Calculated properties

Si, pair made of a Si self-interstitial and a substitutional In impurity, charge 0, spin 1/2, about Cs symmetry, nucleus: Si with 6 Si at 2.46 to 2.80 Å and 1 In at 2.52 Å, part of the defect and with the most spin
functional: hybrid DFT (HSE06)
remark: probably depends on the cell's size
Voronoi spin population of the atom: 0.167 electrons
s-orbital spin population in the atom's PAW sphere: 0.004 electrons
PAW-sphere p spin population of the atom: 0.059 electrons
d contribution to the site's PAW-sphere spin magnetisation: 0.004 electrons